| crystal | system | method | remark | ΔE_rxn (separated reactants → adsorbed products) [eV] |
|---|---|---|---|---|
| amorphous Al2O3 surface with an OH density of 7.2 nm⁻² | reaction SiPh(OMe)3 → SiPh(OMe)2* + OMe* (with one of the surface's OH pulled off it and onto the Si, so that the unit has no bond to the surface; SiPh(OMe)3 = trimethoxy(phenyl)silane), 2.22 nm² periodic slab model | HSE06-D3(BJ)//r²SCAN+rVV10 | not checked against measurements; a product has no bond to the surface, and might desorb; one patch of a glass that a learned potential made; the slab has a lower form | -1.23 |